First-principles data

formula	space group	functional	volume per atom [Å^3/atom]
rhombohedral V6Bi3Sb	R3m, No. 160	r²SCAN	18.7